Calculated properties

Calculations on monoclinic ordered CaIrIn₀.₅Al₁.₅ (Cm, #8) with r2SCAN yield a C_abs/V of a small sphere in water (400–700 nm) of 23 μm²/μm³ and a C_abs/V of a small sphere in water (700–1350 nm) of 6.1 μm²/μm³.
With r2SCAN, we obtain for orthorhombic AlAu₃Mg (Pmmm, #47) a C_abs/V of a small sphere in water (400–700 nm) of 16 μm²/μm³ and a C_abs/V of a small sphere in water (700–1350 nm) of 2.4 μm²/μm³.
Calculations on hexagonal IrTi₆Se₂ (P6̄2m, #189) with r2SCAN yield a C_abs/V of a small sphere in water (400–700 nm) of 13 μm²/μm³ and a C_abs/V of a small sphere in water (700–1350 nm) of 3.7 μm²/μm³.
Calculations on orthorhombic Ga₄Ca₂Ba (Immm, #71) with r2SCAN yield a C_abs/V of a small sphere in water (400–700 nm) of 19 μm²/μm³ and a C_abs/V of a small sphere in water (700–1350 nm) of 7.1 μm²/μm³.